Task: estimate the ωB97X-D3(BJ) result for gaseous MoClBr2⁺ (triplet, cation of: dibromochloromolybdenum).
Answer: ZPVE 0.082 eV